Computed values

Formula, Space group, Functional, Result
Ta-Mo-Rh compound Ta6MoRh, No. 65, SevenNet-l3i5 (machine-learned potential), mean atomic volume 17.5 Å^3/atom
Zn-Ga-Sn compound Zn5GaSn, No. 123, AM05, formation energy 0.14 eV per atom